DFT results

crystal, case, theory, remark, defect level (+1/-1) above EV of 4H-SiC [eV]
interstitial H near the interface of nitrided SiO2 on 4H-SiC(11-20), "6.8 Å into the 4H-SiC from interface 2, bonded to 1 C at charge +1, bonded to 4 Si at charge -1", HISS, one site in one model; the same calculation in HSE06 missed its lab check, 2.15